Computed values

According to r2SCAN+rVV10, Ba3AuI5 [P-6m2] has a bulk modulus of 28 GPa.